First-principles data

We ran DFT (PBEsol) on ordered Ta₀.₅Nb₀.₅Al₃ (space group P4/mmm) and found that its density is 5.791 g/cm³, its mean distance to the nearest neighbour is 2.801 Å, its lattice constant a is 3.968 Å, its lattice constant c is 7.934 Å and its mean distance from the Al site to its 12 nearest neighbours is 2.806 Å.

When ordered AlP₀.₅As₀.₂₅Sb₀.₂₅ (space group R3m) is calculated with DFT (PBE), the density is 3.218 g/cm³, the mean distance to the nearest neighbour is 2.439 Å, the lattice constant a is 4.054 Å, the lattice constant c is 39.87 Å and the mean distance from the Al site to its 4 nearest neighbours is 2.489 Å.

In the lab, BeSe (sphalerite, F-43m) shows a density of 4.315 g/cm³. We ran DFT (PBEsol) on B1 beryllium selenide and found that its density is 5.045 g/cm³, its mean distance to the nearest neighbour is 2.437 Å, its lattice constant a is 4.875 Å and its shortest distance from Be to another atom is 2.437 Å.

When CoCu (space group Fd-3m) is calculated with DFT (PBEsol), the density is 9.361 g/cm³, the mean distance to the nearest neighbour is 2.486 Å and the lattice constant a is 7.031 Å.

When platinum germanide (Pt₂Ge) (space group Pnma) is calculated with DFT (PBE), the density is 16.02 g/cm³, the mean distance to the nearest neighbour is 2.481 Å, the lattice constant a is 6.759 Å, the lattice constant b is 3.485 Å, the lattice constant c is 8.145 Å and the mean distance from the Pt site to its 13 nearest neighbours is 2.941 Å.

Experimentally, unstrained FeCr2O4 (spinel, Fd-3m) has a density of 5.11 g/cm³ (X-ray density). We ran DFT (PBEsol) on spinel ferrous chromite (-1% biaxial strain in the (001) plane) and found that its density is 5.303 g/cm³, its mean distance to the nearest neighbour is 1.949 Å, its shortest distance from Fe to its first shell of neighbours is 1.940 Å, its longest distance from Fe to its first shell of neighbours is 1.940 Å and its strain normal to the (001) plane is 1.156 %.

We ran DFT (PBEsol) on Cu7Ni (space group Fm-3m) (-0.8% biaxial strain in the (001) plane) and found that its density is 9.384 g/cm³, its mean distance to the nearest neighbour is 2.491 Å, its shortest distance from Ni to its first shell of neighbours is 2.491 Å, its longest distance from Ni to its first shell of neighbours is 2.515 Å and its strain normal to the (001) plane is 1.122 %.

We ran r2SCAN meta-GGA on CdNa₂O₆Se₂ (space group R3̄m) and found that its density is 4.253 g/cm³, its mean distance to the nearest neighbour is 1.890 Å, its lattice constant a is 5.607 Å, its lattice constant c is 17.74 Å and its mean distance from the Na site to its 9 nearest neighbours is 2.803 Å.

When RbScH4 (space group I-4m2) is calculated with DFT (PBEsol), the density is 2.376 g/cm³, the mean distance to the nearest neighbour is 2.058 Å, the lattice constant a is 7.893 Å, the lattice constant c is 3.017 Å and the mean distance from the Sc site to its 4 nearest neighbours is 1.941 Å.

When cesium rubidium lead chloride (CsRbPbCl₆) (space group F4̄3m) is calculated with DFT (PBEsol), the density is 3.868 g/cm³, the mean distance to the nearest neighbour is 2.784 Å, the lattice constant a is 10.31 Å and the mean distance from the Pb site to its 6 nearest neighbours is 2.538 Å.

In experiments on Cu (Fm-3m), the density is 8960 kg/m³ (at STP) and a = 3.616 Å (fcc). We ran DFT-LDA on copper (Cu) (space group Fm3̄m) and found that its density is 9.702 g/cm³, its mean distance to the nearest neighbour is 2.487 Å, its lattice constant a is 3.517 Å and its mean distance from the Cu site to its 12 nearest neighbours is 2.487 Å.

When ordered Hf₀.₂₅Zr₀.₇₅Si₀.₇₅Ge₀.₂₅ (space group Pm) is calculated with DFT (PBE), the density is 7.061 g/cm³, the mean distance to the nearest neighbour is 2.627 Å, the lattice constant a is 5.330 Å, the lattice constant b is 3.827 Å, the lattice constant c is 7.022 Å and the β of the conventional cell is 90.03 °.